First-principles data

Q: What does DFT (PBEsol) give for SnPb3 [R3m]?
A: The V/N is 40 Å^3/atom.

Task: estimate the MACE-MPA-0 (machine-learned potential) result for Zr6PtPd [Pm-3].
Answer: isotropic shear modulus μ (Hill approximation) 29.40 GPa, modulus of elasticity (Hill average) 82.07 GPa, single-crystal elastic constant C11 182.2 GPa, single-crystal elastic constant C12 106.2 GPa, single-crystal elastic constant C44 24.73 GPa and VRH Poisson's ratio 0.396

Q: What does hybrid DFT (HSE06) give for Y2AuGe [Amm2] (on the lattice of Y2PdGe)?
A: The calculated band gap Eg is 0.0 eV.

Task: estimate the hybrid DFT (HSE06) result for sodium aurate [C2/m].
Answer: lattice parameter a 6.678 Å, cell length b 3.003 Å, length of lattice vector c 6.193 Å, crystallographic density Dx 7.680 g cm⁻³, average nearest-neighbor distance 2.109 Å and β (conventional cell) 118.7 °

Task: estimate the DD-r²SCANH result for ordered CsCaAs0.5Sb0.5 [P4mm].
Answer: calculated band gap Eg 2.7 eV

Q: What does MACE-MPA-0+D3(BJ) (machine-learned potential) give for ordered Mg0.25Cd0.75O [P-43m] (+1.5% uniaxial strain along [110], other dimensions held)?
A: The lowest zone-centre optic mode frequency (negative when imaginary) is 75.27 1/cm.

Task: estimate the PBEsol+D3(BJ) result for montroydite (HgO) [Pnma] (+1% biaxial strain in the (001) plane) (remark: doubtful: it relaxed to a cell whose proportions differ from the given one's by over 8%).
Answer: lowest zone-centre optic mode frequency (negative when imaginary) 41.92 1/cm

Task: estimate the DFT (PBEsol) result for ordered In0.5Ga0.25Al0.25P [Pm] (-3% uniaxial strain along [010]).
Answer: energy relative to the unstrained structure 6.944 meV per atom and σ_uniaxial (tensile > 0) -3.291 GPa